CoNi2 (space group C2/c), (001) surface, 12.0 Å film by r2SCAN -> mean nearest-neighbour (NN) spacing 2.418 Å, separation of the film's two opposite outermost atomic planes 9.980 Å, minimum interatomic distance 2.385 Å
Rb2CaH4 (space group I4/mmm, No. 139) by PBEsol -> hole eff. mass (directional harmonic avg.) 1.360 m0
In5P3As2 (space group C2), (100) surface, 4.7 Å film by r2SCAN -> surface energy γ 1.0 J/m^2
Mn3Ga2Al2 (space group C2/m), (100) surface, 12.1 Å film by LDA -> density of states within about 0.2 eV of the Fermi energy 0.707 states/eV per atom, spin polarization near the Fermi level -33.89 %, max. atomic spin moment ms 3.591 Bohr magnetons
InBiTe2 (space group R-3m) by r2SCAN -> V/N 34 Å³/atom
K4FeOsRu2O12 (space group R3m) by r2SCAN -> max. atomic spin moment ms 3.955 Bohr magnetons
Fe8Al3 (space group R-3m, No. 166) by r2SCAN -> computed bandgap energy 0.0 eV
Co7Pt6 (space group R-3m, No. 166) by PBEsol+SOC -> magnetization M 1.1 μB/atom